Calculated properties

At the r²SCAN level, SnGa₅Sr₅ (P-6m2) shows a formation energy of -0.57 eV per atom. According to r²SCAN, Nb₃Sc₂MgN₆ (C2/m) has an Im ε_inter at ħω = 0.5 eV of 32, an Im ε_inter at ħω = 0.75 eV of 13, an Im ε_inter at ħω = 1 eV of 18, an Im ε_inter at ħω = 1.25 eV of 31, an Im ε_inter at ħω = 1.5 eV of 29 and an Im ε_inter at ħω = 2 eV of 9.4.